{"compound": "HCOO/Mo(111)", "system": "supercell area of 1.2 nm²", "method": "RPBE//rev-vdW-DF2", "remark": "the surface itself rearranges; at best metastable in rev-vdW-DF2; a forced packing, past saturation", "adlayer energy of formation normalized per adsorbate, 13.3 adsorbates per nm², reference gases H₂O, CH₄ and H₂ [eV]": 2.73}
{"compound": "an adlayer of atomic N on Ru(10-15)", "system": "1.35 nm² cell", "method": "optB88-vdW//rev-vdW-DF2", "remark": "the surface itself rearranges; lies above a mixture of thinner and denser layers in rev-vdW-DF2", "mean energy of formation per adsorbate from N₂(g) at 17.7 per nm² [eV]": 0.17}
{"compound": "layer of surface-bound CHC on a (110) slab of tetragonal MoSi₂ terminated by both Mo and Si atoms", "system": "supercell area of 1.25 nm²", "method": "optB88-vdW//rev-vdW-DF2", "remark": "not checked against measurements; the surface itself rearranges; at best metastable in rev-vdW-DF2", "average formation energy per adsorbate at a coverage of 9.6 nm⁻², relative to gas-phase CH₄ and H₂ [eV]": 3.76}